Simulation summary

formula	space group	functional	remark	result
Sc2PtAs	Amm2, No. 38	r²SCAN	-	DOS(EF) (with SOC) 0.35 per eV per atom
CoSi4	I4/mmm, No. 139	r²SCAN	-	intensity reflection coefficient at 450 nm 48 %; intensity reflection coefficient at 550 nm 52 %; intensity reflection coefficient at 633 nm 57 %; intensity reflection coefficient at 650 nm 58 %
ScZr4Pd5	P4/mmm, No. 123	r²SCAN	-	ΔHf -0.64 eV/atom
Hf4GaGe7	I-4m2, No. 119	r²SCAN	-	optical absorption per unit volume of a small spherical particle in water between 400 and 700 nm 9.9 μm²/μm³; optical absorption per unit volume of a small spherical particle in water between 700 and 1350 nm 3.3 μm²/μm³
Sc4PdCu2Ag	R-3m, No. 166	r²SCAN	-	imaginary dielectric function ε2 (interband only) at 0.5 eV 71; imaginary dielectric function ε2 (interband only) at 0.75 eV 20; imaginary dielectric function ε2 (interband only) at 1 eV 9.9; imaginary dielectric function ε2 (interband only) at 1.25 eV 5.5; imaginary dielectric function ε2 (interband only) at 1.5 eV 6.7; imaginary dielectric function ε2 (interband only) at 2 eV 6.1
C10H10N4NiS4	C2/c, No. 15	r2SCAN+rVV10	-	energy separation ΔE to the next valence band 0.00 eV
HfCrB4	Pbam, No. 55	r²SCAN	-	calculated Eg (with SOC) 0.00 eV
Cr5Ge3	I4/mcm, No. 140	r²SCAN	metallic, and in good metals electrons carry most of the heat	K/G 1.55; longitudinal sound velocity vL 4.78 km s⁻¹; shear wave velocity 2.81 km s⁻¹; mean sound velocity vm 3.12 km s⁻¹; θD 379 K; κ_min 0.96 W/m·K